DFT results

Cs7MgTe5F23 (P-1) was studied in r2SCAN+rVV10, where its density ρ equals 4.59 g/cm3, its formation energy ΔEcp relative to the most competing phases equals 124 meV atom⁻¹ and its cohesive energy equals 3.69 eV per atom.